First-principles data

Calculations on SrHg2InBi in C2/m (+1% biaxial strain in the (010) plane) with MACE-MPA-0 (machine-learned potential) yield an energy relative to the unstrained cell of 0.648 meV/atom and a mean in-plane stress, positive in tension of 0.339 GPa.

With r²SCAN+rVV10, we obtain for Ge2As2Te5 in No. 164 (+1.5% strain applied along the [0001] axis) an energy relative to the unstrained cell of 0.580 meV/atom and a uniaxial stress, positive in tension of 0.516 GPa.

Calculations on NiZrGeAs in No. 129 (applied [110]–[001] shear of +1.5%) with PET-OMat-S (machine-learned potential) yield an energy relative to the unstrained cell of 0.974 meV/atom and a shear stress of 1.286 GPa.

With PBEsol, we obtain for GaAl3N2P2 in No. 156 (under biaxial strain of +0.75% in the (11-20) plane) an energy relative to the unstrained cell of 1.240 meV/atom and a mean in-plane stress, positive in tension of 1.780 GPa.

Calculations on Ni5Sn in Cmmm (+2% biaxial strain in the (001) plane) with PET-OMat-S (machine-learned potential) yield an energy relative to the unstrained cell of 5.493 meV/atom and a mean in-plane stress, positive in tension of 3.460 GPa.

With PBEsol, we obtain for TaCo4Cu in No. 216 (under biaxial strain of +4.5% in the (001) plane) an energy relative to the unstrained cell of 46.72 meV/atom and a mean in-plane stress, positive in tension of 13.09 GPa.

Calculations on In2Bi3Sb in P-6m2 (-4.5% uniaxial strain along [0001], other dimensions held) with PET-MAD-S 1.6 (machine-learned potential) yield an energy relative to the unstrained cell of 14.66 meV/atom and a uniaxial stress, positive in tension of -4.092 GPa.

With PET-OMat-S (machine-learned potential), we obtain for LuAu2 in P6/mmm (+1.2% uniaxial strain along [0001]) an energy relative to the unstrained cell of 0.835 meV/atom and a uniaxial stress, positive in tension of 1.051 GPa.

With r²SCAN+rVV10, we obtain for InBi4Se7 in No. 164 (+2% (0001) biaxial strain, out-of-plane dimension fixed) an energy relative to the unstrained cell of 6.257 meV/atom and a mean in-plane stress, positive in tension of 1.780 GPa.

With rigid-ion Morse (force field), we obtain for rock-salt zinc oxide in No. 225 (-1% strain applied along the [111] axis) an energy relative to the unstrained cell of 0.861 meV/atom and a uniaxial stress, positive in tension of -3.029 GPa.

Calculations on RuPdNi2B2 in No. 42 (under biaxial strain of -0.8% in the (010) plane) with SevenNet-0 (machine-learned potential) yield an energy relative to the unstrained cell of 1.059 meV/atom and a mean in-plane stress, positive in tension of -2.026 GPa.

With r2SCAN, we obtain for Ti2Cu3 in No. 139 (applied [001]–[100] shear of +2.25%) (remark: doubtful) an energy relative to the unstrained cell of 1.661 meV/atom and a shear stress of 1.734 GPa.

Calculations on In3Ga2BSb6 in No. 156 (under biaxial strain of -2% in the (11-20) plane) with PBEsol yield an energy relative to the unstrained cell of 7.756 meV/atom and a mean in-plane stress, positive in tension of -2.011 GPa.

With PET-OMat-S (machine-learned potential), we obtain for monoclinic gallium(III) sulfide (under biaxial strain of +2.4% in the (001) plane) an energy relative to the unstrained cell of 4.428 meV/atom and a mean in-plane stress, positive in tension of 1.283 GPa.

Calculations on monoclinic zinc tungstate (+1% strain applied along the [001] axis) with PBEsol yield an energy relative to the unstrained cell of 0.628 meV/atom and a uniaxial stress, positive in tension of 2.004 GPa.

Calculations on AgCuAu3Sn3 in P3m1 (+1.5% biaxial strain in the (10-10) plane) with r2SCAN (remark: doubtful) yield an energy relative to the unstrained cell of 1.951 meV/atom.

With r2SCAN, we obtain for sodium bismuth sulfide in No. 141 (+0.5% strain applied along the [110] axis) an energy relative to the unstrained cell of 0.115 meV/atom and a uniaxial stress, positive in tension of 0.382 GPa.

With MACE-MPA-0 (machine-learned potential), we obtain for SrMgO4 in No. 5 (under biaxial strain of +0.5% in the (100) plane) an energy relative to the unstrained cell of 0.322 meV/atom and a mean in-plane stress, positive in tension of 0.809 GPa.

Calculations on Ba3Sc4O9 in No. 148 (-3% (0001) biaxial strain, out-of-plane dimension fixed) with r2SCAN yield an energy relative to the unstrained cell of 30.00 meV/atom and a mean in-plane stress, positive in tension of -11.16 GPa.

Calculations on MgWN2 in No. 194 (+2% (0001) biaxial strain, out-of-plane dimension fixed) with MACE-MPA-0 (machine-learned potential) yield an energy relative to the unstrained cell of 10.59 meV/atom and a mean in-plane stress, positive in tension of 8.038 GPa.

With PET-OMAD-S (machine-learned potential), we obtain for cotunnite (lead chloride) (applied [010]–[100] shear of +2.25%) an energy relative to the unstrained cell of 0.837 meV/atom and a shear stress of 0.465 GPa.

With r2SCAN, we obtain for LaAu6Si2 in No. 123 (under biaxial strain of +1.6% in the (001) plane) (remark: doubtful) an energy relative to the unstrained cell of 1.304 meV/atom.

Calculations on WInO4 in No. 164 (under biaxial strain of -1% in the (10-10) plane) with PBEsol yield an energy relative to the unstrained cell of 0.883 meV/atom and a mean in-plane stress, positive in tension of -0.604 GPa.

With PBEsol, we obtain for Y3ScO6 in No. 148 (under biaxial strain of +2.25% in the (10-10) plane) an energy relative to the unstrained cell of 10.93 meV/atom and a mean in-plane stress, positive in tension of 5.667 GPa.

Calculations on CF5NS2 in No. 2 (under biaxial strain of +2% in the (100) plane) with r²SCAN+D3(BJ) yield an energy relative to the unstrained cell of -0.267 meV/atom and a mean in-plane stress, positive in tension of 0.391 GPa.

With r2SCAN, we obtain for La4Pt2Pd2As3P in No. 5 (under biaxial strain of -1% in the (001) plane) (remark: doubtful) an energy relative to the unstrained cell of 3.795 meV/atom.

With PET-OMat-S (machine-learned potential), we obtain for Al6N2P3As in No. 156 (under biaxial strain of +1% in the (0001) plane) an energy relative to the unstrained cell of 1.876 meV/atom and a mean in-plane stress, positive in tension of 1.692 GPa.

With r2SCAN, we obtain for Mg6Zn3HgS2Te8 in No. 8 (under biaxial strain of -1% in the (100) plane) an energy relative to the unstrained cell of 1.471 meV/atom and a mean in-plane stress, positive in tension of -0.794 GPa.

Calculations on Pb3SnS4 in No. 15 (-0.5% strain applied along the [001] axis) with PET-OMat-S (machine-learned potential) yield an energy relative to the unstrained cell of 0.102 meV/atom and a uniaxial stress, positive in tension of -0.247 GPa.

With r²SCAN+D3(BJ), we obtain for C4F6 in No. 166 (+3% (0001) biaxial strain, out-of-plane dimension fixed) an energy relative to the unstrained cell of 1.063 meV/atom and a mean in-plane stress, positive in tension of 0.380 GPa.

Calculations on UCd2O5 in C2/c (+3% biaxial strain in the (001) plane, other dimensions held) with PET-MAD-S 1.6 (machine-learned potential) yield an energy relative to the unstrained cell of 19.37 meV/atom and a mean in-plane stress, positive in tension of 6.796 GPa.

With rVV10, we obtain for C6N6O3 in No. 4 (under biaxial strain of +0.75% in the (001) plane) an energy relative to the unstrained cell of 0.093 meV/atom and a mean in-plane stress, positive in tension of 0.081 GPa.